crystal; symmetry; method; volume-normalised absorption cross-section of a small spherical particle in water over 400–700 nm [μm²/μm³]; volume-normalised absorption cross-section of a small spherical particle in water over 700–1350 nm [μm²/μm³]
SrMg2Au2; I4/mmm; DFT-r2SCAN; 26; 4.5